rhombohedral NaBiSn3P6O24 [#146] by HSE06 -> calculated band gap Eg 3.36 eV
tetragonal AlInHgSiAs4 [#82] by HSE06 -> calculated band gap Eg 1.08 eV
monoclinic Lu3TbBr6 [#12] by HSE06 (remark: 4f levels left out) -> calculated band gap Eg 1.11 eV
LaYAl2O6 [Pmn21] by HSE06 -> calculated band gap Eg 6.24 eV
tetragonal Zn13Sb2O16F4 [#82] by HSE06 -> calculated band gap Eg 2.76 eV
orthorhombic AlCd2AgS4 [#31] by r2SCAN+rVV10 -> calculated band gap Eg 1.97 eV
alpha-Li3N by HSE06 -> calculated band gap Eg 2.00 eV; vs lab value: band gap 2.2 eV (300 K)
tetragonal GaScTeO6 [#102] by r2SCAN+rVV10 -> calculated band gap Eg 2.72 eV
monoclinic MoVAgTeO8 [#5] by HSE06 -> calculated band gap Eg 3.27 eV
tolbachite (CuCl2) [#12] by HSE06+D3 -> calculated band gap Eg 2.86 eV
cubic LaLiRb2H6 [#225] by r²SCAN -> calculated band gap Eg 2.25 eV
monoclinic CrP2 [#12] by r²SCAN -> calculated band gap Eg 0.00 eV
triclinic Ta7AuLa8O32 [#1] by r²SCAN -> calculated band gap Eg 1.44 eV
orthorhombic SiTeS [#24] by HSE06 -> calculated band gap Eg 1.82 eV
triclinic NbZrSr2Rb4O7N [#1] by DD-RSH-CAM with spin-orbit coupling -> calculated band gap Eg 5.60 eV
hexagonal TaTiZrLiC2S2 [#186] by r²SCAN -> calculated band gap Eg 0.00 eV